| compound | space group | functional | theoretical bandgap energy [eV] |
|---|---|---|---|
| trigonal In₄Ga₂Se₅S | P3m1, #156 | DFT (LDA) | 0.35 |
| tetragonal Zn₃S₂Se | P-4m2, #115 | DFT-HSE06 | 2.85 |